First-principles data

DFT-LDA gives Ti₄AlC₃ [P6₃/mmc, #194] an average DOS within approximately ±0.4 eV of the Fermi level of 0.297 states/eV per atom.
MS0 gives a substitutional Sc impurity at the Ti site (Sc_Ti) in L12 TiRh₃ (sublattice concentration 1/8) an average DOS within approximately ±0.4 eV of the Fermi level of 0.796 states/eV per atom.
DFT (r2SCAN) predicts that Nb₃MoN₄ [P6̄m2, #187] has an average DOS within approximately ±0.4 eV of the Fermi level of 0.316 states/eV per atom.
rMS-RPBEl predicts that 1T-VSe2 [P-3m1] has an average DOS within approximately ±0.4 eV of the Fermi level of 0.574 states/eV per atom, a spin polarisation near the Fermi level of 74.07 % and a largest local magnetic moment (spin contribution) of 1.350 μB.
DFT (r2SCAN) predicts that a neutral vacancy on the La sublattice (V_La) in La₂Ag₃GaAl₄ [P4̄m2, #115] (30-atom supercell) has an average DOS within approximately ±0.4 eV of the Fermi level of 0.457 states/eV per atom.
DFT (PBEsol) predicts that a neutral H interstitial (Hᵢ) in MgZr₂Pt₂ [P4/mbm, #127] (30-atom supercell) has an average DOS within approximately ±0.4 eV of the Fermi level of 0.613 states/eV per atom.
DFT-LDA predicts that Co₂ZrSi₂ [I4/mmm, #139] has an average DOS within approximately ±0.4 eV of the Fermi level of 0.599 states/eV per atom.
DFT (PBEsol) gives a neutral Co antisite on the Nb site (Co_Nb) (next to 5 Al, 7 Co and 4 Nb) in NbCoAl [Amm2, #38] (36-atom supercell) an average DOS within approximately ±0.4 eV of the Fermi level of 0.946 states/eV per atom, a spin polarisation near the Fermi level of -2.14 %, a net spin magnetisation per cell of 0.691 μB and a largest local magnetic moment (spin contribution) of 0.594 μB.
DFT (PBEsol) gives a substitutional Al impurity at the Sn site (Al_Sn) (next to 6 Pd and 3 Pt) in PdPtSn [P6̄2m, #189] (sublattice concentration 1/9) (remark: doubtful: it relaxed to a cell whose proportions differ from the given one's by over 8%) an average DOS within approximately ±0.4 eV of the Fermi level of 0.339 states/eV per atom.
hybrid DFT (HSE06) gives a substitutional Cd impurity at the Ni site (Cd_Ni) in FePt₂Ni [P4/mmm, #123] (sublattice concentration 1/8) an average DOS within approximately ±0.4 eV of the Fermi level of 0.286 states/eV per atom, a spin polarisation near the Fermi level of -40.58 % and a largest local magnetic moment (spin contribution) of 3.745 μB.
DFT (PBEsol) gives a substitutional Bi impurity at the Si site (Bi_Si) (site 1 of 3) in VNi₂Si₃ [P4̄m2, #115] (x_Bi = 16.7%) (remark: doubtful: the average over energy may be far from the value at the Fermi level itself, and can even change the other way) an average DOS within approximately ±0.4 eV of the Fermi level of 0.718 states/eV per atom.
OFR2 gives a neutral vacancy on the Hf sublattice (V_Hf) (20-fold site) in Hf₃Pd₂Al₇ [C2/m, #12] (36-atom supercell) an average DOS within approximately ±0.4 eV of the Fermi level of 0.382 states/eV per atom.
DFT (r2SCAN) predicts that a neutral Al vacancy (next to 9 Al and 3 Cu) in MoCuAl10 [P-1] (36-atom cell) has an average DOS within approximately ±0.4 eV of the Fermi level of 0.454 states/eV per atom.
DFT (PBEsol) predicts that Ge substituting for C (site 1 of 2) in Si6C [R3m] (1 in 8) has an average DOS within approximately ±0.4 eV of the Fermi level of 0.100 states/eV per atom.
DFT (r2SCAN) gives a substitutional Ru impurity at the Ir site (Ru_Ir) (site 1 of 2) in NbWIr₃Co₃ [Amm2, #38] (sublattice concentration 1/12) an average DOS within approximately ±0.4 eV of the Fermi level of 0.588 states/eV per atom, a spin polarisation near the Fermi level of -26.17 %, a net spin magnetisation per cell of 11.12 μB and a largest local magnetic moment (spin contribution) of 1.345 μB.
HISS gives Rh7Co [Fm-3m] (remark: not the ground state) an average DOS within approximately ±0.4 eV of the Fermi level of 0.663 states/eV per atom, a spin polarisation near the Fermi level of -1.50 % and a largest local magnetic moment (spin contribution) of 2.598 μB.
hybrid DFT (HSE06) gives a neutral C-on-N antisite in Hf3TiC2N2 [P4/mmm] (32-atom cell) an average DOS within approximately ±0.4 eV of the Fermi level of 0.185 states/eV per atom.
DFT-LDA gives Mg₄YAg [Pmma, #51] an average DOS within approximately ±0.4 eV of the Fermi level of 0.518 states/eV per atom.
TASK predicts that Zn substituting for Fe in FePt3 [P4/mmm] (1 in 8) has an average DOS within approximately ±0.4 eV of the Fermi level of 0.630 states/eV per atom, a spin polarisation near the Fermi level of -0.19 %, a net spin magnetisation per cell of 5.203 μB and a largest local magnetic moment (spin contribution) of 3.706 μB.
LAK predicts that TaPtGe [Pnma, #62] has an average DOS within approximately ±0.4 eV of the Fermi level of 0.464 states/eV per atom.
MN15-L gives Pd substituting for Ag (next to 9 Ag and 3 Cu) in CoAg4Cu3 [P3m1] (25% Pd) an average DOS within approximately ±0.4 eV of the Fermi level of 0.434 states/eV per atom, a spin polarisation near the Fermi level of -32.25 %, a net spin magnetisation per cell of 1.948 μB and a largest local magnetic moment (spin contribution) of 2.196 μB.
r²SCAN+rVV10 predicts that Ni substituting for Pd in Y3PdAg2 [P4/mmm] (1 in 4) has an average DOS within approximately ±0.4 eV of the Fermi level of 0.686 states/eV per atom.
hybrid DFT (HSE06) predicts that a neutral V vacancy (6-fold site) in VTaC2 [P3] (36-atom cell) has an average DOS within approximately ±0.4 eV of the Fermi level of 0.249 states/eV per atom.
HLE17 predicts that Pb substituting for Al in Al [I4/mmm] (1 in 36) has an average DOS within approximately ±0.4 eV of the Fermi level of 0.394 states/eV per atom.